DFT results

formula & space group & functional & energy of mixing from IrN2 and IrP2 in the P21/c structure [meV/atom] \\
\hline
Ir$_{4}$N$_{3}$P$_{5}$ & No. 1 & DFT-PBEsol & 131.4 \\